crystal	space group	case	functional	remark	result
HfO2 (hafnium dioxide)	Pca2_1	Ca-for-Hf substitution	DD-RSH-CAM	-	(0/2-) defect level above the top of the valence band 1.82 eV; (0/2-) defect level below the bottom of the conduction band 5.28 eV
4H-SiC	P63mc	Ca on Si's site, on the quasi-cubic site of Si, net spin 1 μB at charge +1 and 2 μB at charge 0	HSE	the spin is unsure; may be a broken-symmetry spin state	(+/0) defect level above the top of the valence band 0.58 eV; (+/0) defect level below the bottom of the conduction band 2.56 eV
monoclinic zirconium oxide	-	Cl-for-O substitution paired with a N-for-O substitution, minimum-energy configuration at every charge state	r²SCAN	its two charges lie on unlike sites or axes; not checked against measurements	(0/-) defect level above the top of the valence band 4.14 eV; linear pressure coefficient of ε(0/-1) − E_VBM 11 meV/GPa; pressure derivative of the (0/-1) level depth below the conduction-band minimum -10 meV/GPa
3R-MoS2	R3m	Al on Mo's site	DD-RSH-CAM	the carriers may be the host's own; this method missed its lab check	(0/-) defect level above the top of the valence band 0.27 eV; (0/-) defect level below the bottom of the conduction band 1.11 eV; (-/2-) defect level above the top of the valence band 0.76 eV; (-/2-) defect level below the bottom of the conduction band 0.63 eV